First-principles data

We ran DFT (PBEsol) on Y₂SSe₂ (Immm) and found that its ε(0) is 17.0.

We ran r2SCAN+D3(BJ)-ATM on Ba2ScNaO4 (P4/mmm) (remark: doubtful) and found that its average ε∞ is 4.200 and its long-wavelength refractive index n∞ averaged over polarisation directions is 2.049.